DFT results

[SOGGA] Au2 Sn4 Sr3 in C2/m: atomic volume = 27 Å³ per atom
[hybrid DFT (HSE06)] BSe, neutral B-on-Se antisite in a sheet, 36-atom cell: calculated largest spacing between adjacent energy levels near the Fermi level = 2.414 eV, calculated energy gap between occupied and unoccupied states = 0.000 eV
[DFT (r2SCAN)] Zr3AlN, (110) film, about 10 Å thick, with Ga for the outermost Al: E_vac − EF = 3.3 eV
[DFT (PBEsol)] La1 N2 (110) surface in Fm-3m, 4.1-Å-thick slab: specific surface energy = -1.8 J m-2
[SevenNet-0 (machine-learned potential)] Br4 Cl2 Mn1 Tl2 in I4/mmm: formation energy per atom = -0.9 eV/atom
[SCAN+rVV10] Cs1 S2 Yb1 (11-20) surface in R-3m, 7.9-Å-thick slab (remark: 4f levels left out): ionization energy = 4.4 eV
[r2SCAN+rVV10] N2 Te1 Zr2 in P6_3/mmc, Bi atom occupying a Te lattice site, 1 out of 6: electronic density of states near the Fermi level (within about 0.4 eV) = 0.136 states/eV per atom
[DFT (PBEsol)] Rh5 Sr2 Zn5 in Pmmm, Na atom occupying a Sr lattice site (next to 12 Rh and 6 Zn), 1 out of 4: electronic density of states near the Fermi level (within about 0.4 eV) = 0.669 states/eV per atom
[DFT (PBEsol)] MgHN in Ama2, (110) surface, 8.8 Å film: ionization energy = 4.5 eV
[mTASK] Al3 As1 P2 in P-4m2, neutral Al antisite on the As site, 48 atoms per supercell (remark: doubtful): net μ_spin per cell = 2.014 μ_B
[DFT (r2SCAN)] TiSi in Cmcm, (010) surface, 14.0 Å film: average nearest-neighbor distance = 2.513 Å, separation of the film's two opposite outermost atomic planes = 11.66 Å, minimum interatomic distance = 2.387 Å
[DFT (r2SCAN)] SrPd2Sb in Pmmn: atomic volume = 24 Å³ per atom
[HISS] AgZn2AlSe4 in I-42m, (100) surface, 14.4 Å film: calculated electronic band gap = 2.2 eV
[DFT (PBEsol)] As1 B6 P3 Sb2 in Cm, neutral As antisite on the B site (next to 1 P), relative to the pure elements, supercell of 36 atoms: E_f = 3.2 eV
[hybrid DFT (HSE06)] Fe2 Pd7 (001) surface in Fmmm, 11.6-Å-thick slab: calculated electronic band gap = 0.0 eV
[hybrid DFT (HSE06)] C4 Ta2 W1 Zr1 in R3m: electronic density of states near the Fermi level (within about 0.2 eV) = 0.261 states/eV per atom
[rVV10] AlSe (aluminium monoselenide) in P6_3mc, Br atom occupying a Se lattice site (site 4 of 4), 1 out of 24 (remark: doubtful: the moment doesn't fit the electron count, so bands are partly filled on this k-mesh): net μ_spin per cell = 0.625 μ_B, maximum site-projected spin moment = 0.025 μ_B
[optB88-vdW] In2 Sc1 Zn1, (001) surface slab, ~7 Å slab cut parallel to {0001} of the hexagonal parent structure, with Mg occupying the outermost In sites: E_vac − EF = 4.0 eV
[r2SCAN+SOC] Al1 Au2 Zr1 (110) surface in Fm-3m, 7.0-Å-thick slab: E_vac − EF = 4.3 eV
[DFT (PBEsol)] Nb1 Ni2 in P6_3/mmc: electronic density of states near the Fermi level (within about 0.4 eV) = 1.335 states/eV per atom
[hybrid DFT (HSE06)] H1 I2 Rb1 in I4/mcm: bulk elastic modulus = 8 GPa
[DFT (r2SCAN)] ordered Mg0.25Cd0.75Se0.25Te0.75 in R3m, neutral vacant Se site, relative to the pure elements, supercell of 32 atoms: E_f = 3.8 eV
[DFT (r2SCAN)] Ba1 F6 Os1 in R-3m, Pb atom occupying a Ba lattice site, 1 out of 4: net μ_spin per cell = 8 μ_B, maximum site-projected spin moment = 1.212 μ_B
[DFT (r2SCAN)] MnZn2N3 in Cmc21, (100) surface, 4.7 Å film (remark: not the ground state): average nearest-neighbor distance = 1.816 Å, separation of the film's two opposite outermost atomic planes = 2.910 Å, minimum interatomic distance = 1.734 Å
[DFT (PBEsol)] ordered Ta0.5Nb0.5C (11-20) surface in R3m, 4.6-Å-thick slab: E_vac − EF = 4.0 eV
[r2SCAN+D3(BJ)-ATM] β-Y2Si2O7 in C2/m, Ag substituting for Y, 1 in 6: net μ_spin per cell = 2 μ_B, maximum site-projected spin moment = 0.779 μ_B
[BEEF-vdW] Sc1 Sn1 Y1 (101) surface in P4/nmm, 7.7-Å-thick slab: E_vac − EF = 2.8 eV
[DD-RSH-CAM] Sn2PtS3Se3 in P3m1: calculated largest spacing between adjacent energy levels near the Fermi level = 0.903 eV, calculated energy gap between occupied and unoccupied states = 0.903 eV
[DFT (PBEsol)] Mo3 Ta4 W2 in P-3m1, Hf atom occupying a Ta lattice site (next to 7 Mo, 4 Ta and 3 W), 25% Hf doping: electronic density of states near the Fermi level (within about 0.4 eV) = 0.776 states/eV per atom
[DFT (r2SCAN)] BaSbAs in P3m1, Si substituting for As, 1 in 9: substitutional energy = 1.0 eV
[mBEEF] Pt (platinum), (10-10) surface slab, slab thickness of about 10 Å: electronic density of states near the Fermi level (within about 0.2 eV) = 1.266 states/eV per atom
[DFT (PBEsol)] Cu1 Pd2 Sc1 in I4/mmm: ΘD (elastic) = 346.2 K